DFT results

crystal	functional	remark	forward activation barrier from the adsorbed reactant [eV]
loss of one H atom from adsorbed (CH3)3CNH to the Mo(110) surface, leaving (CH3)3CN* and H*	optB88-vdW//rev-vdW-DF2	the same calculation in rev-vdW-DF2 missed its lab check	0.36
surface reaction cyclo[C(CC)CCCCHCH](a) → CCHCHC(CC)CC(a) on the Ru(10-11) facet	optB88-vdW//rev-vdW-DF2	the same calculation in rev-vdW-DF2 missed its lab check	0.86